Q: What does r²SCANh give for orthorhombic ZrGeO<sub>4</sub> [#65] (-0.75% (001) biaxial strain)?
A: The computed E<sub>gap</sub> is 2.93 eV.

Task: estimate the DD-r²SCANH result for dehydroxylated pyrophyllite (Al<sub>2</sub>Si<sub>4</sub>O<sub>11</sub>) [#2] (ε_[010] = -1.5%, uniaxial).
Answer: computed E<sub>gap</sub> 8.79 eV

Q: What does rev-vdW-DF2 give for trigonal Y<sub>2</sub>CuAl<sub>3</sub> [#156]?
A: The computed E<sub>gap</sub> is 0.00 eV.

Q: What does OFR2 give for SrTiSb [I4/mmm] (+1% biaxial strain in the (110) plane)?
A: The computed E<sub>gap</sub> is 0.00 eV.

Q: What does HSE06 give for monoclinic Pb<sub>3</sub>Zn<sub>2</sub>STe<sub>4</sub> [#8]?
A: The computed E<sub>gap</sub> is 1.36 eV.

Q: What does DD-RSH-CAM give for tetragonal GaNbO<sub>4</sub> [#82] (ε_[110] = -1%, uniaxial)?
A: The computed E<sub>gap</sub> is 9.43 eV.

Task: estimate the r²SCAN+D3(BJ) result for monoclinic Mg<sub>2</sub>HfO<sub>4</sub> [#12] (-2.25% (100) biaxial strain).
Answer: computed E<sub>gap</sub> 4.57 eV

Q: What does r2SCAN give for HfCoNiSi3 [R3m] (-0.5% biaxial strain in the (0001) plane)?
A: The computed E<sub>gap</sub> is 0.00 eV.

Q: What does MS-PBEl give for orthorhombic NbCr<sub>2</sub>Si [#40] (in the Ta<sub>2</sub>NbSi lattice) (remark: doubtful)?
A: The computed E<sub>gap</sub> is 0.00 eV.

Task: estimate the HSE06 result for PtAg2Cu [Cmmm].
Answer: computed E<sub>gap</sub> 0.00 eV

Task: estimate the PBEsol result for LiIrS2 [R-3m].
Answer: computed E<sub>gap</sub> 0.99 eV

Task: estimate the HISS result for tetragonal ScAuAg [#123].
Answer: computed E<sub>gap</sub> 0.00 eV